compound; case; functional; remark; log10 of the net rate per site in s⁻¹, ignoring competing reactions (150 °C); log10 of the net rate per site in s⁻¹, ignoring competing reactions (250 °C); log10 of the net rate per site in s⁻¹, ignoring competing reactions (350 °C); log10 of the net rate per site in s⁻¹, ignoring competing reactions (450 °C)
methylated amorphous SiO2 (a model of SiOCH), with 2.8 Si-CH3 and 1.4 OH per nm², carrying the product of C-H* + RuO4 → C-(RuO4·H)*; reaction RuO2(OH)(μ-O)* + H2 → RuHO2(μ-O)* + H2O, 1.45 nm² cell, gas at 10 Pa; transition-state theory on optB88-vdW//r²SCAN+rVV10; "not checked against measurements; one patch of a glass that a learned potential made; the slab may have a lower form; with estimated vibrations"; -13.7; -10.6; -8.5; -6.9